Relaxed structures from a DFT study of Ta on Zr's site next to Y on Zr's site in ZrO2 (P21/c)

They can include metastable forms and reference structures, such as a clean host or a free molecule. Learned potentials proposed many of the starting structures, and made any amorphous part.

A periodic cell (O96TaYZr46), relaxed in r2SCAN:
144
Lattice="-4.2817 -10.4501 -5.2588 4.2817 -10.4501 5.2588 -11.1779 5.2251 5.2588" pbc="T T T"
Zr -3.38 -10.238 -3.73
O -4.937 -9.109 -2.753
O -4.462 -11.79 -2.521
O -4.479 -6.561 -2.505
O -2.635 -14.81 -1.809
O -7.801 -9.605 -1.774
O -2.622 -9.573 -1.815
O -2.614 -4.334 -1.818
Zr -6.058 -10.67 -1.528
Zr -6.063 -5.448 -1.522
Zr -3.811 -13.283 -1.105
Zr -8.975 -8.06 -1.096
Zr -3.817 -8.059 -1.104
O -1.969 -17.393 -0.776
O -7.24 -12.193 -0.814
O -2.074 -12.191 -0.814
O -12.399 -6.962 -0.811
O -7.243 -6.97 -0.817
O -2.089 -6.956 -0.817
O -0.272 -19.722 -0.182
O -5.396 -14.379 -0.125
O -0.232 -14.411 -0.108
O -10.555 -9.183 -0.104
O -5.396 -9.177 -0.122
O -0.232 -9.182 -0.133
O -10.547 -3.957 -0.119
O -5.389 -3.952 -0.122
O -0.239 -3.959 -0.114
O -4.911 -11.709 0.11
O -10.071 -6.493 0.121
O -4.923 -6.49 0.117
O -3.065 -13.937 0.817
O -8.228 -8.701 0.832
O -3.066 -8.716 0.81
O -13.402 -3.483 0.812
O -8.22 -3.481 0.82
O -3.052 -3.476 0.787
Zr -1.348 -18.055 1.115
Zr -6.486 -12.84 1.097
Zr -1.34 -12.843 1.107
Zr -11.64 -7.619 1.109
Zr -6.49 -7.618 1.106
Zr -1.336 -7.614 1.099
Zr -11.648 -2.397 1.094
Zr -6.487 -2.385 1.102
Zr -1.329 -2.392 1.116
Zr 0.907 -15.461 1.528
Zr -4.267 -15.446 1.526
Zr -9.404 -10.231 1.525
Zr -4.247 -10.23 1.526
Zr 0.903 -10.243 1.519
Zr -9.404 -5.003 1.524
Zr -4.257 -4.999 1.52
Zr 0.889 -5.014 1.531
Zr -4.258 0.229 1.535
O -2.529 -16.542 1.821
O -7.673 -11.319 1.807
O -2.525 -11.335 1.818
O -12.83 -6.096 1.812
O -7.677 -6.095 1.814
O -2.571 -6.113 1.808
O -7.674 -0.87 1.817
O -2.522 -0.892 1.817
O -5.836 -14.331 2.511
O -0.674 -14.33 2.522
O -0.666 -9.154 2.465
O -10.971 -9.101 2.513
O -5.828 -9.108 2.511
O -10.985 -3.88 2.502
O -5.839 -3.878 2.513
O -0.683 -3.853 2.513
O -5.836 1.35 2.545
O -10.5 -11.818 2.735
O -5.347 -11.798 2.742
O -0.177 -11.801 2.746
O -10.503 -6.568 2.749
O -0.259 -6.496 2.673
O -10.5 -1.347 2.738
O -5.355 -1.346 2.747
O -5.357 -17.018 2.756
O -5.358 -6.566 2.752
O -8.66 -14.798 3.44
O -3.501 -9.577 3.446
O -3.51 -4.334 3.432
O -3.507 -14.799 3.454
O 1.779 -9.689 3.452
O -8.66 -9.588 3.457
O -8.661 -4.357 3.451
O -8.66 0.861 3.459
Zr -6.928 -15.897 3.732
Zr -12.061 -10.669 3.739
Zr -6.927 -10.678 3.729
Zr -1.762 -10.662 3.742
Zr -12.076 -5.441 3.732
Zr -6.927 -5.442 3.735
Zr -1.79 -5.435 3.727
Zr -12.072 -0.222 3.731
Zr -6.922 -0.22 3.741
Zr 0.453 -13.289 4.145
Zr -9.844 -2.83 4.15
Zr -9.852 -13.289 4.153
Zr -4.686 -13.28 4.157
Zr -9.839 -8.058 4.155
Zr -4.687 -8.059 4.154
Y 0.465 -8.023 4.158
Zr -4.695 -2.825 4.156
Zr -9.831 2.38 4.17
O -8.106 -12.21 4.429
O -2.954 -12.184 4.447
O 2.252 -12.147 4.391
O -2.969 -6.966 4.439
O -8.109 -1.749 4.449
O -8.114 -6.961 4.45
O -6.273 -9.187 5.139
O -6.268 -3.956 5.149
O -1.185 -9.231 5.205
O -10.966 3.971 5.344
O -10.867 -11.734 5.395
O -5.788 -11.72 5.373
O -0.604 -11.736 5.369
O -10.925 -6.494 5.382
O -5.788 -6.497 5.394
O -0.696 -6.437 5.402
O -10.931 -1.272 5.355
O -5.787 -1.268 5.377
O -9.089 -8.7 6.081
O -3.962 -8.7 6.086
O -9.102 -3.486 6.091
O -3.942 -3.488 6.076
O -9.102 1.757 6.085
O 1.243 -8.731 6.173
Zr -7.352 -7.639 6.355
Zr -2.211 -7.627 6.366
Zr -7.372 -2.398 6.365
Zr -5.12 -10.236 6.784
Zr -5.12 -5 6.786
O -8.533 -11.317 7.069
O -8.491 -6.086 7.104
O -3.418 -6.111 7.086
O -8.552 -0.875 7.072
O -6.685 -9.096 7.773
O -6.744 -3.931 7.789
O -6.27 -6.54 8.058
Ta -7.804 -5.475 8.979

A periodic cell (O96TaYZr46, charge -1, net moment 1 μB), relaxed in r2SCAN:
144
Lattice="-4.2817 -10.4501 -5.2588 4.2817 -10.4501 5.2588 -11.1779 5.2251 5.2588" pbc="T T T"
Zr -3.396 -10.228 -3.739
O -4.969 -9.105 -2.742
O -4.483 -11.793 -2.526
O -4.475 -6.573 -2.512
O -2.635 -14.794 -1.812
O -7.795 -9.589 -1.79
O -2.646 -9.573 -1.82
O -2.627 -4.344 -1.813
Zr -6.058 -10.666 -1.525
Zr -6.051 -5.443 -1.528
Zr -3.829 -13.283 -1.108
Zr -8.971 -8.054 -1.096
Zr -3.815 -8.055 -1.098
O -2.09 -17.388 -0.805
O -7.234 -12.2 -0.825
O -2.135 -12.171 -0.82
O -12.381 -6.963 -0.816
O -7.237 -6.969 -0.816
O -2.099 -6.949 -0.815
O -0.285 -9.143 -0.17
O -0.295 -19.651 -0.116
O -5.403 -14.411 -0.118
O -0.242 -14.432 -0.114
O -10.55 -9.175 -0.106
O -5.397 -9.179 -0.114
O -10.545 -3.957 -0.124
O -5.39 -3.953 -0.116
O -0.245 -3.945 -0.118
O -4.922 -11.715 0.115
O -10.059 -6.489 0.112
O -4.916 -6.488 0.12
O -3.079 -13.94 0.814
O -8.225 -8.705 0.829
O -3.074 -8.702 0.826
O -13.389 -3.491 0.809
O -8.22 -3.483 0.822
O -3.067 -3.471 0.819
Zr -1.341 -18.068 1.103
Zr -1.353 -12.852 1.096
Zr -6.494 -12.847 1.101
Zr -11.642 -7.61 1.103
Zr -6.49 -7.617 1.106
Zr -1.318 -7.631 1.109
Zr -11.65 -2.395 1.096
Zr -6.487 -2.391 1.104
Zr -1.34 -2.384 1.104
Zr -4.256 -15.463 1.523
Zr 0.898 -15.457 1.522
Y 0.909 -10.266 1.532
Zr -9.41 -10.23 1.535
Zr -4.254 -10.23 1.528
Zr -9.409 -5.003 1.525
Zr -4.245 -5.006 1.53
Zr 0.9 -5 1.527
Zr -4.258 0.223 1.531
O -2.521 -16.541 1.819
O -7.674 -11.317 1.807
O -2.526 -11.315 1.805
O -12.839 -6.092 1.805
O -7.675 -6.1 1.82
O -2.516 -6.096 1.809
O -7.663 -0.858 1.798
O -2.526 -0.862 1.815
O -0.679 -14.356 2.508
O -5.823 -14.331 2.508
O -10.979 -9.094 2.519
O -5.836 -9.103 2.514
O -10.981 -3.881 2.492
O -5.828 -3.882 2.515
O -0.683 -3.877 2.511
O -5.83 1.352 2.527
O -0.727 -9.067 2.578
O -5.341 -17.021 2.745
O -5.353 -11.799 2.745
O -10.501 -6.562 2.728
O -5.348 -6.57 2.745
O -0.176 -6.559 2.739
O -10.504 -1.338 2.74
O -5.347 -1.345 2.746
O -0.253 -11.855 2.771
O -10.503 -11.803 2.75
O -8.641 -14.795 3.436
O -8.66 -4.358 3.45
O -3.502 -4.361 3.449
O -8.653 0.873 3.449
O -3.504 -14.806 3.451
O -8.659 -9.583 3.462
O -3.523 -9.598 3.459
O 1.746 -9.562 3.564
Zr -6.923 -15.893 3.723
Zr -12.082 -10.675 3.732
Zr -6.935 -10.68 3.734
Zr -1.77 -10.666 3.738
Zr -1.762 -5.457 3.728
Zr -12.088 -5.442 3.73
Zr -6.928 -5.447 3.738
Zr -12.08 -0.22 3.737
Zr -6.913 -0.211 3.734
Zr -9.866 -13.311 4.153
Zr -4.686 -13.283 4.155
Zr 0.466 -13.282 4.156
Zr -4.687 -8.061 4.155
Zr 0.481 -8.088 4.163
Zr -9.857 -8.047 4.162
Zr -9.835 -2.824 4.16
Zr -4.687 -2.835 4.158
Zr -9.835 2.394 4.156
O -8.117 -12.203 4.434
O -2.961 -12.196 4.444
O 2.212 -12.152 4.434
O -2.952 -6.978 4.432
O -8.087 -1.726 4.405
O -8.126 -6.946 4.469
O -6.261 -9.193 5.142
O -6.262 -3.959 5.145
O -1.125 -9.195 5.173
O -10.997 -6.564 5.305
O -10.969 3.979 5.347
O -10.93 -11.734 5.378
O -5.788 -11.725 5.375
O -0.633 -11.719 5.386
O -5.774 -6.502 5.368
O -0.632 -6.493 5.372
O -5.768 -1.257 5.371
O -10.941 -1.249 5.368
O -9.076 -3.378 6.045
O -9.106 -8.679 6.1
O -3.946 -8.7 6.083
O 1.185 -8.675 6.118
O -3.942 -3.478 6.077
O -9.102 1.765 6.084
Zr -7.333 -7.63 6.374
Zr -2.203 -7.619 6.36
Zr -7.368 -2.388 6.35
Zr -5.118 -10.237 6.785
Zr -5.132 -5.01 6.795
O -8.546 -11.32 7.067
O -3.377 -6.087 7.058
O -8.526 -0.829 7.055
O -8.366 -6.063 7.153
O -6.692 -9.106 7.775
O -6.724 -3.899 7.79
O -6.132 -6.563 8.022
Ta -7.772 -5.465 8.977

A periodic cell (O96TaYZr46, charge +1, net moment 1 μB), relaxed in HSEsol:
144
Lattice="-4.2413 -10.3586 -5.1965 4.2413 -10.3586 5.1965 -11.0873 5.1793 5.1965" pbc="T T T"
Zr -3.341 -10.145 -3.676
O -4.88 -8.996 -2.704
O -4.458 -11.677 -2.513
O -4.409 -6.477 -2.486
O -2.618 -14.681 -1.788
O -7.764 -9.533 -1.754
O -2.611 -9.506 -1.778
O -2.592 -4.3 -1.773
Zr -6.007 -10.543 -1.516
Zr -6.009 -5.409 -1.502
Zr -3.787 -13.16 -1.092
Zr -8.908 -7.985 -1.067
Zr -3.774 -7.981 -1.074
O -7.161 -12.096 -0.856
O -2.06 -12.092 -0.808
O -12.285 -6.911 -0.813
O -7.182 -6.915 -0.799
O -2.055 -6.907 -0.819
O -1.932 -17.236 -0.741
O -0.274 -19.517 -0.156
O -5.348 -14.262 -0.116
O -0.222 -14.275 -0.098
O -10.47 -9.105 -0.087
O -5.352 -9.098 -0.112
O -0.232 -9.1 -0.118
O -10.462 -3.925 -0.112
O -5.343 -3.932 -0.109
O -0.246 -3.902 -0.101
O -4.87 -11.605 0.094
O -9.991 -6.438 0.114
O -4.881 -6.437 0.105
O -3.034 -13.833 0.803
O -8.168 -8.616 0.833
O -3.047 -8.625 0.812
O -8.166 -3.455 0.803
O -13.303 -3.425 0.816
O -3.052 -3.39 0.818
Zr -1.187 -17.839 1.103
Zr -6.425 -12.726 1.072
Zr -1.329 -12.736 1.09
Zr -11.544 -7.554 1.095
Zr -6.439 -7.551 1.095
Zr -1.322 -7.546 1.079
Zr -11.543 -2.374 1.079
Zr -6.462 -2.393 1.08
Zr -1.316 -2.367 1.083
Zr -4.233 -15.321 1.507
Zr 0.928 -15.288 1.52
Zr 0.89 -10.158 1.509
Zr -9.327 -10.146 1.513
Zr -4.212 -10.145 1.512
Zr -9.337 -4.968 1.515
Zr -4.227 -4.958 1.511
Zr 0.878 -4.96 1.514
Zr -4.327 0.143 1.561
O -2.484 -0.747 1.7
O -2.528 -16.493 1.802
O -7.598 -11.207 1.768
O -2.498 -11.229 1.796
O -12.721 -6.031 1.784
O -7.612 -6.033 1.793
O -2.537 -6.034 1.769
O -7.6 -0.855 1.792
O -0.663 -9.071 2.449
O -5.781 -14.207 2.481
O -0.671 -14.206 2.5
O -10.878 -9.018 2.493
O -5.773 -9.028 2.492
O -10.899 -3.846 2.483
O -5.793 -3.839 2.498
O -0.681 -3.812 2.488
O -5.811 1.338 2.532
O -0.258 -6.438 2.629
O -5.316 -16.875 2.715
O -10.417 -11.715 2.696
O -5.304 -11.697 2.694
O -0.18 -11.698 2.715
O -10.421 -6.51 2.711
O -5.313 -6.507 2.708
O -10.407 -1.339 2.696
O -5.318 -1.337 2.71
O -8.593 -14.681 3.404
O -3.473 -14.686 3.4
O -8.595 -9.515 3.428
O -3.472 -9.504 3.415
O -8.598 -4.322 3.417
O -3.498 -4.322 3.41
O -8.606 0.838 3.43
O 1.749 -9.609 3.451
Zr -6.868 -15.758 3.684
Zr -11.961 -10.558 3.684
Zr -6.865 -10.578 3.678
Zr -1.752 -10.568 3.694
Zr -11.978 -5.392 3.692
Zr -6.872 -5.39 3.688
Zr -1.778 -5.385 3.677
Zr -11.96 -0.213 3.684
Zr -6.89 -0.217 3.712
Zr -9.752 -13.169 4.095
Zr -4.656 -13.168 4.098
Zr 0.442 -13.169 4.103
Zr -9.756 -7.979 4.107
Zr -4.65 -7.986 4.106
Y 0.471 -7.929 4.075
Zr -9.771 -2.806 4.108
Zr -4.66 -2.807 4.12
Zr -9.75 2.368 4.118
O 2.239 -12.061 4.323
O -8.024 -12.116 4.364
O -2.934 -12.095 4.381
O -8.039 -6.902 4.396
O -2.926 -6.926 4.374
O -8.044 -1.747 4.399
O -6.22 -9.105 5.087
O -6.22 -3.923 5.106
O -1.112 -9.149 5.179
O -10.744 -11.598 5.32
O -5.738 -11.618 5.296
O -0.634 -11.65 5.305
O -10.843 -6.432 5.314
O -5.734 -6.437 5.317
O -0.676 -6.397 5.331
O -5.746 -1.258 5.305
O -10.842 -1.247 5.281
O -10.88 3.961 5.26
O -9.017 -8.585 6.024
O -3.931 -8.62 6.017
O -9.045 -3.442 6.041
O -3.916 -3.438 6.008
O -9.039 1.758 6.016
O 1.3 -8.697 6.145
Zr -7.28 -7.562 6.278
Zr -2.201 -7.558 6.287
Zr -7.317 -2.381 6.293
Zr -5.084 -10.151 6.702
Zr -5.082 -4.958 6.706
O -8.445 -11.191 6.977
O -8.414 -6.007 7.023
O -3.382 -6.041 6.986
O -8.483 -0.857 6.99
O -6.631 -9.012 7.689
O -6.692 -3.9 7.715
O -6.214 -6.481 7.945
Ta -7.734 -5.42 8.872

A periodic cell (O96TaYZr46), relaxed in HSEsol:
144
Lattice="-4.2413 -10.3586 -5.1965 4.2413 -10.3586 5.1965 -11.0873 5.1793 5.1965" pbc="T T T"
Zr -3.349 -10.149 -3.681
O -4.892 -9.029 -2.71
O -4.423 -11.688 -2.502
O -4.439 -6.505 -2.484
O -2.617 -14.692 -1.779
O -2.605 -9.499 -1.786
O -2.597 -4.307 -1.789
O -7.741 -9.533 -1.745
Zr -6.004 -10.575 -1.514
Zr -6.009 -5.398 -1.509
Zr -3.78 -13.165 -1.088
Zr -8.899 -7.988 -1.08
Zr -3.786 -7.986 -1.087
O -1.94 -17.256 -0.778
O -7.172 -12.097 -0.812
O -2.05 -12.095 -0.813
O -12.287 -6.912 -0.809
O -7.174 -6.92 -0.815
O -2.064 -6.906 -0.815
O -0.268 -19.544 -0.167
O -5.349 -14.254 -0.114
O -0.229 -14.284 -0.099
O -10.464 -9.103 -0.095
O -5.349 -9.098 -0.111
O -0.229 -9.102 -0.123
O -10.457 -3.923 -0.109
O -5.343 -3.918 -0.112
O -0.236 -3.923 -0.105
O -4.87 -11.606 0.099
O -9.987 -6.435 0.111
O -4.882 -6.433 0.107
O -3.047 -13.804 0.814
O -8.166 -8.614 0.83
O -3.047 -8.629 0.807
O -13.295 -3.44 0.812
O -8.158 -3.44 0.818
O -3.033 -3.437 0.786
Zr -1.333 -17.9 1.098
Zr -6.43 -12.729 1.081
Zr -1.328 -12.732 1.09
Zr -11.541 -7.553 1.092
Zr -6.435 -7.553 1.089
Zr -1.324 -7.55 1.083
Zr -11.548 -2.377 1.079
Zr -6.431 -2.367 1.085
Zr -1.318 -2.373 1.098
Zr -4.233 -15.313 1.512
Zr 0.896 -15.326 1.514
Zr 0.893 -10.155 1.504
Zr -9.327 -10.142 1.511
Zr -4.214 -10.143 1.511
Zr -9.327 -4.961 1.51
Zr -4.225 -4.957 1.506
Zr 0.879 -4.971 1.517
Zr -4.224 0.226 1.521
O -2.501 -16.386 1.79
O -7.603 -11.209 1.779
O -2.499 -11.226 1.789
O -2.545 -6.051 1.78
O -12.716 -6.031 1.782
O -7.606 -6.031 1.785
O -7.604 -0.853 1.788
O -2.496 -0.874 1.788
O -0.664 -9.076 2.442
O -5.788 -14.205 2.49
O -0.669 -14.204 2.5
O -10.879 -9.02 2.492
O -5.781 -9.028 2.49
O -10.892 -3.845 2.482
O -5.791 -3.843 2.492
O -0.678 -3.82 2.492
O -5.788 1.339 2.522
O -0.259 -6.441 2.634
O -5.315 -16.87 2.715
O -10.414 -11.715 2.694
O -5.305 -11.695 2.701
O -0.179 -11.699 2.704
O -10.417 -6.511 2.708
O -5.315 -6.51 2.71
O -10.413 -1.337 2.697
O -5.312 -1.336 2.706
O -8.598 -14.68 3.408
O -3.487 -14.68 3.421
O 1.752 -9.615 3.419
O -8.596 -9.515 3.423
O -3.481 -9.504 3.412
O -8.597 -4.329 3.418
O -3.49 -4.307 3.399
O -8.596 0.843 3.425
Zr -6.87 -15.756 3.685
Zr -11.96 -10.574 3.692
Zr -6.869 -10.582 3.681
Zr -1.749 -10.567 3.693
Zr -11.975 -5.392 3.685
Zr -6.87 -5.393 3.687
Zr -1.776 -5.386 3.679
Zr -11.971 -0.219 3.683
Zr -6.864 -0.217 3.692
Zr -9.773 -13.169 4.109
Zr -4.651 -13.162 4.111
Zr 0.445 -13.171 4.099
Zr -9.761 -7.986 4.109
Zr -4.652 -7.987 4.108
Y 0.458 -7.952 4.112
Zr -9.766 -2.804 4.104
Zr -4.66 -2.799 4.111
Zr -9.752 2.36 4.122
O 2.233 -12.054 4.332
O -8.034 -12.113 4.37
O -2.927 -12.088 4.387
O -8.042 -6.91 4.39
O -2.942 -6.915 4.38
O -8.037 -1.744 4.389
O -6.223 -9.108 5.086
O -6.218 -3.922 5.098
O -1.177 -9.15 5.151
O -10.78 -11.626 5.322
O -5.744 -11.616 5.301
O -0.606 -11.631 5.298
O -10.838 -6.436 5.309
O -5.744 -6.438 5.32
O -0.697 -6.378 5.33
O -10.843 -1.259 5.284
O -5.743 -1.256 5.305
O -10.88 3.941 5.268
O -9.024 -8.612 6.017
O -3.94 -8.614 6.021
O -9.036 -3.445 6.026
O -3.92 -3.446 6.013
O -9.037 1.753 6.02
O 1.222 -8.643 6.111
Zr -7.293 -7.574 6.276
Zr -2.195 -7.561 6.287
Zr -7.314 -2.378 6.286
Zr -5.083 -10.148 6.706
Zr -5.083 -4.959 6.709
O -8.46 -11.206 6.978
O -8.417 -6.022 7.013
O -3.388 -6.047 6.995
O -8.476 -0.855 6.98
O -6.634 -9.017 7.689
O -6.694 -3.898 7.707
O -6.22 -6.487 7.95
Ta -7.739 -5.425 8.869

A periodic cell (O96TaYZr46, charge -1, net moment 1 μB), relaxed in HSEsol:
144
Lattice="-4.2413 -10.3586 -5.1965 4.2413 -10.3586 5.1965 -11.0873 5.1793 5.1965" pbc="T T T"
Zr -3.365 -10.139 -3.691
O -4.923 -9.025 -2.701
O -4.445 -11.691 -2.504
O -4.437 -6.517 -2.491
O -2.616 -14.673 -1.784
O -7.735 -9.516 -1.762
O -2.628 -9.499 -1.792
O -2.611 -4.317 -1.784
Zr -6.004 -10.572 -1.51
Zr -5.997 -5.394 -1.513
Zr -3.797 -13.165 -1.092
Zr -8.895 -7.982 -1.08
Zr -3.784 -7.983 -1.082
O -2.068 -17.244 -0.8
O -7.167 -12.103 -0.821
O -2.111 -12.073 -0.816
O -12.269 -6.913 -0.814
O -7.169 -6.919 -0.813
O -2.076 -6.898 -0.811
O -0.283 -9.062 -0.162
O -0.281 -19.476 -0.104
O -5.356 -14.285 -0.109
O -0.239 -14.304 -0.104
O -10.459 -9.097 -0.097
O -5.351 -9.1 -0.104
O -10.455 -3.923 -0.114
O -5.344 -3.92 -0.105
O -0.242 -3.911 -0.108
O -4.882 -11.612 0.105
O -9.975 -6.432 0.102
O -4.876 -6.431 0.109
O -3.06 -13.809 0.811
O -8.163 -8.618 0.826
O -3.056 -8.616 0.823
O -13.278 -3.451 0.807
O -8.158 -3.442 0.82
O -3.049 -3.433 0.819
Zr -1.33 -17.911 1.087
Zr -6.438 -12.736 1.085
Zr -1.34 -12.74 1.08
Zr -6.434 -7.552 1.089
Zr -1.307 -7.566 1.091
Zr -11.542 -7.545 1.087
Zr -11.549 -2.376 1.08
Zr -6.432 -2.371 1.088
Zr -1.33 -2.365 1.085
Zr -4.222 -15.329 1.509
Zr 0.888 -15.323 1.508
Y 0.9 -10.176 1.517
Zr -9.333 -10.142 1.521
Zr -4.221 -10.142 1.513
Zr -9.332 -4.961 1.51
Zr -4.213 -4.964 1.516
Zr 0.89 -4.958 1.512
Zr -4.224 0.219 1.517
O -2.496 -16.386 1.791
O -7.604 -11.208 1.779
O -2.504 -11.208 1.778
O -12.725 -6.03 1.777
O -7.605 -6.035 1.79
O -2.491 -6.034 1.781
O -7.593 -0.839 1.77
O -2.501 -0.846 1.789
O -5.774 -14.204 2.488
O -0.675 -14.231 2.487
O -10.887 -9.014 2.498
O -5.788 -9.023 2.493
O -10.888 -3.846 2.471
O -5.779 -3.847 2.494
O -0.678 -3.843 2.489
O -5.782 1.341 2.504
O -0.726 -8.988 2.553
O -5.3 -16.873 2.705
O -0.259 -11.753 2.731
O -10.416 -11.698 2.71
O -5.311 -11.696 2.704
O -10.415 -6.506 2.688
O -5.306 -6.513 2.703
O -0.177 -6.504 2.699
O -10.419 -1.327 2.699
O -5.305 -1.334 2.706
O -8.574 -14.673 3.402
O -3.484 -14.687 3.418
O -8.594 -9.51 3.427
O -3.503 -9.524 3.425
O -8.596 -4.331 3.417
O -3.481 -4.332 3.415
O -8.59 0.856 3.414
O 1.711 -9.485 3.53
Zr -6.866 -15.753 3.676
Zr -11.98 -10.579 3.685
Zr -6.876 -10.583 3.686
Zr -1.758 -10.571 3.689
Zr -11.986 -5.392 3.682
Zr -6.87 -5.397 3.69
Zr -1.749 -5.407 3.68
Zr -11.98 -0.216 3.689
Zr -6.857 -0.208 3.686
Zr -9.785 -13.19 4.108
Zr -4.651 -13.165 4.109
Zr 0.456 -13.163 4.111
Zr -9.776 -7.975 4.116
Zr -4.651 -7.989 4.109
Zr 0.472 -8.016 4.115
Zr -9.758 -2.798 4.113
Zr -4.652 -2.809 4.112
Zr -9.759 2.376 4.109
O -8.015 -1.723 4.345
O -8.046 -12.104 4.377
O -2.935 -12.099 4.386
O 2.186 -12.059 4.381
O -8.051 -6.899 4.406
O -2.924 -6.927 4.373
O -6.21 -9.113 5.09
O -1.115 -9.114 5.118
O -6.213 -3.925 5.092
O -10.909 -6.504 5.236
O -10.843 -11.629 5.306
O -5.744 -11.62 5.303
O -0.635 -11.616 5.315
O -5.73 -6.442 5.294
O -0.633 -6.435 5.301
O -10.854 -1.237 5.296
O -5.725 -1.246 5.3
O -10.878 3.942 5.278
O -9.038 -8.593 6.035
O -3.923 -8.614 6.018
O -3.919 -3.438 6.011
O -9.013 -3.337 5.981
O -9.035 1.758 6.018
O 1.165 -8.59 6.055
Zr -7.273 -7.564 6.295
Zr -2.188 -7.553 6.281
Zr -7.309 -2.368 6.272
Zr -5.082 -10.148 6.709
Zr -5.095 -4.968 6.718
O -8.474 -11.212 6.978
O -8.289 -5.996 7.05
O -3.345 -6.021 6.966
O -8.452 -0.812 6.965
O -6.643 -9.028 7.692
O -6.666 -3.857 7.702
O -6.075 -6.512 7.909
Ta -7.707 -5.418 8.865
